DFT results

* half-Heusler NiVSb, at a pressure of 2.5 GPa: r2SCAN average volume per atom 16.5 Å³ per atom